Computed values

At the HISS level, N-for-O substitution with extra H near the interface of a-SiO2 capping a-InGaZnO4 (model 2) (6.4 Å into the amorphous InGaZnO4 from interface 1) (remark: one site in one model; its depth differs with its charge; not checked against measurements) shows a binding energy (positive if bound) relative to a free H atom (charge 0 before and after) of 4.48 eV and a binding energy (positive if bound) relative to a free H atom (Fermi level at the CBM of amorphous InGaZnO4) of 2.74 eV.